PET-OMAD-S (machine-learned potential) run on Mg6SSe2Te3 (Pm) finished: B_0 = 41 GPa
N12 run on monoclinic SnHgAg2Se3Te (Cm) finished: B_0 = 44 GPa
EAM (force field) run on rhombohedral Al3Cu4 (R3) finished: B_0 = 150 GPa
HSE06 hybrid DFT run on trigonal CTi2 (P-3m1), keeping the CV2 lattice finished: B_0 = 309 GPa
DFT (PBEsol) run on FeNi3Ag (Cmcm) finished: B_0 = 193 GPa
HSE06 hybrid DFT run on B2 AlTi (remark: doubtful: the cell is unstable against strain in DFT) finished: B_0 = 123 GPa [expt.: AlTi (γ, P4/mmm): bulk modulus 110 GPa (298 K)]
DFT (PBEsol) run on trigonal PtSbSe (P3m1) finished: B_0 = 71 GPa
r2SCAN meta-GGA run on tetragonal BaO2 (I4/mmm) finished: B_0 = 78 GPa [expt.: bulk modulus 105 GPa]